Calculated properties

TiRuTe (titanium ruthenium telluride) [F4̄3m] by HSE06 => calculated least direct gap 1.96 eV
UTiO₄ (uranium titanium oxide) [C2/c] by r2SCAN => calculated least direct gap 0.63 eV
cesium lead bromide [R3̄] by HSEsol => calculated least direct gap 4.27 eV, density 4.46 g/cm³, energy above competing phases 29 meV/atom; vs experiment: CsPbBr3 (orthorhombic, Pnma): density 4.87 g/cm³ (300 K)
K₄CdP₂ (potassium cadmium phosphide) [R3̄m] by HSE06 => calculated least direct gap 1.56 eV
PbU2O4F4 [C2/m] by r2SCAN+rVV10 => calculated least direct gap 1.19 eV
CsKIBr [Pmmn] by PBE => calculated least direct gap 3.68 eV
BaMg5Sb4 [P-3m1] by HSEsol => calculated least direct gap 1.69 eV, calculated band gap with spin-orbit coupling 0.61 eV, density 4.34 g/cm³, energy above competing phases 7 meV/atom
CaLu₂HfO₆ (calcium lutetium hafnium oxide) [Pc] by HSE06 => calculated least direct gap 6.54 eV
chalcopyrite cadmium silicon phosphide by HSE06 => calculated least direct gap 1.98 eV; vs experiment: smallest direct gap 2.71 eV (chalcopyrite, 90 K, thermoreflectance)
LiBiW₂O₈ (lithium bismuth tungsten oxide) [I4̄] by HSE06 => calculated least direct gap 4.78 eV, calculated band gap with spin-orbit coupling 3.69 eV, density 7.63 g/cm³, energy above competing phases 46 meV/atom
AgHgSI [Pmma] by HSE06 => calculated least direct gap 2.44 eV
NaLiCoS2 [P3m1] by HSE06 => calculated least direct gap 3.24 eV, density 2.79 g/cm³